DFT results

formula, system, method, remark, zero-point energy correction to the activation energy [eV], ΔE_ZPE of the reaction [eV]
Si(001) 2×1 surface without co-adsorbates, "reaction SiH2Cl* → SiH2* + Cl* (decomposition of an adsorbed fragment; the group's Cl moves to a surface Si atom that is two bonds from its site, and its Si atom bonds to a surface Si atom that is bonded to its site) at neighbouring atoms of two dimers in one row (Si-SiH2Cl and Si-Cl), surface supercell of 2.36 nm²", r2SCAN+rVV10, its electronic state is in doubt, -0.02, -0.01